First-principles data

Task: estimate the LDA on r²SCAN+rVV10 geometries result for a short-circuited W(110)/wurtzite Al₀.₆₇Sc₀.₃₃N(0001)/W(110) capacitor (8 cation planes thick, ordered alloy with zigzag chains of the rarer cation, bcc W strained to fit the film, abrupt single-domain model, with 1/3 N removed for each outermost cation at its top interface, polarized toward the top interface) (remark: not checked against measurements; includes any change in the interface's reconstruction).
Answer: energy change from the stoichiometric interface (relative to N2 at 0 K, uncorrected) 3.14 eV per N removed